At the HSE06+D3 level, Ag2Se3STa2O14 (Pm) shows a mean distance from Se to its 3 nearest neighbours of 1.708 Å and a mean distance from S to its 3 nearest neighbours of 1.536 Å.
At the r2SCAN+D3(BJ) level, In2Se5 (C2/m) shows a mean distance from Se to its 3 nearest neighbours of 2.656 Å.
According to r2SCAN, InCuHfSeS2 (P21/m) has a mean distance from Se to its 3 nearest neighbours of 2.733 Å and a mean distance from S to its 3 nearest neighbours of 2.408 Å.
At the rev-vdW-DF2 level, Cu2Sb2SeSTe2 (P2/m) shows a mean distance from Se to its 3 nearest neighbours of 2.815 Å and a mean distance from S to its 3 nearest neighbours of 2.682 Å.
At the r2SCAN+D3(BJ) level, HfZr2S2Te3Se (Cm) shows a mean distance from Se to its 3 nearest neighbours of 2.687 Å and a mean distance from Te to its 3 nearest neighbours of 2.895 Å.
At the rVV10 level, Nb4Te3SeS4 (Pm) shows a mean distance from Se to its 3 nearest neighbours of 2.614 Å and a mean distance from Te to its 3 nearest neighbours of 2.830 Å.
According to HSE06, Cs2Rh2Se3S (Cm) has a mean distance from Se to its 3 nearest neighbours of 2.522 Å and a mean distance from S to its 3 nearest neighbours of 2.456 Å.
According to r2SCAN+D3(BJ), PtPd3Te2Se6 (P1) has a mean distance from Se to its 3 nearest neighbours of 2.544 Å.
According to HSE06, MgAl2SeS3 (Cm) has a mean distance from Se to its 3 nearest neighbours of 2.450 Å and a mean distance from S to its 3 nearest neighbours of 2.329 Å.
According to PBEsol, Ta4Te5Se (Pm) has a mean distance from Se to its 3 nearest neighbours of 2.560 Å and a mean distance from Te to its 3 nearest neighbours of 2.798 Å.
At the HSE06+D3 level, In4Sb4Se3S (Cm) shows a mean distance from Se to its 3 nearest neighbours of 2.641 Å and a mean distance from S to its 3 nearest neighbours of 2.531 Å.
At the r2SCAN+rVV10 level, W4Se2STe5 (Cm) shows a mean distance from Se to its 3 nearest neighbours of 2.547 Å and a mean distance from S to its 3 nearest neighbours of 2.428 Å.
According to HSE06+D3, Bi6Se2S4Te3 (Cm) has a mean distance from Se to its 3 nearest neighbours of 2.847 Å and a mean distance from S to its 3 nearest neighbours of 2.737 Å.
At the HSE06+D3 level, Sc2Sb2Se3S3 (Pm) shows a mean distance from Se to its 3 nearest neighbours of 2.690 Å and a mean distance from S to its 3 nearest neighbours of 2.597 Å.
According to r2SCAN+rVV10, Cr2Ga2Se3S3 (Cm) has a mean distance from Se to its 3 nearest neighbours of 2.480 Å and a mean distance from S to its 3 nearest neighbours of 2.370 Å.
At the r2SCAN+D3(BJ) level, W3Se2S3Te (Cm) shows a mean distance from Se to its 3 nearest neighbours of 2.538 Å and a mean distance from S to its 3 nearest neighbours of 2.405 Å.
According to r2SCAN+D3(BJ), TiSn2S2Te2Se2 (C2/m) has a mean distance from Se to its 3 nearest neighbours of 2.630 Å and a mean distance from Te to its 3 nearest neighbours of 2.871 Å.
According to r2SCAN, KScSeS (C2/m) has a mean distance from Se to its 3 nearest neighbours of 2.723 Å.
At the r2SCAN+D3(BJ) level, ZrHfS3Se (Cm) shows a mean distance from Se to its 3 nearest neighbours of 2.672 Å.
At the r2SCAN+D3(BJ) level, NbSn2PtTe2Se6 (P-1) shows a mean distance from Se to its 3 nearest neighbours of 2.658 Å.
According to r2SCAN+D3(BJ), In2Se2S3 (C2/m) has a mean distance from Se to its 3 nearest neighbours of 2.569 Å and a mean distance from S to its 3 nearest neighbours of 2.550 Å.
At the r2SCAN+rVV10 level, Ge2TeSe6 (C2/m) shows a mean distance from Se to its 3 nearest neighbours of 2.645 Å.
At the r2SCAN+rVV10 level, Bi3GaS3Se3 (Pm) shows a mean distance from Se to its 3 nearest neighbours of 2.788 Å.
According to r2SCAN+rVV10, Ti2MnSeS5 (Cm) has a mean distance from Se to its 3 nearest neighbours of 2.507 Å and a mean distance from S to its 3 nearest neighbours of 2.399 Å.
At the r2SCAN+D3(BJ) level, AlTaSe2S2 (P-1) shows a mean distance from Se to its 3 nearest neighbours of 2.557 Å.
At the HSE06+D3 level, W2MoSe4Te2 (Cm) shows a mean distance from Se to its 3 nearest neighbours of 2.520 Å.
According to r2SCAN+D3(BJ), In3GaTeSe3 (Pm) has a mean distance from Se to its 3 nearest neighbours of 2.609 Å and a mean distance from Te to its 3 nearest neighbours of 2.793 Å.
According to r2SCAN+D3(BJ), Sb2AsSe2 (C2/m) has a mean distance from Se to its 3 nearest neighbours of 2.790 Å.
At the r2SCAN level, Al4SeS3Te2 (Cm) shows a mean distance from Se to its 3 nearest neighbours of 2.428 Å and a mean distance from S to its 3 nearest neighbours of 2.302 Å.
At the r2SCAN+D3(BJ) level, In3GaTe3Se (Pm) shows a mean distance from Se to its 3 nearest neighbours of 2.619 Å and a mean distance from Te to its 3 nearest neighbours of 2.803 Å.
According to r2SCAN+D3(BJ), HfZr2SeSTe4 (Cm) has a mean distance from Se to its 3 nearest neighbours of 2.678 Å and a mean distance from S to its 3 nearest neighbours of 2.559 Å.
According to r2SCAN+D3(BJ), Pt3S3TeSe2 (Cm) has a mean distance from Se to its 3 nearest neighbours of 2.521 Å and a mean distance from Te to its 3 nearest neighbours of 2.625 Å.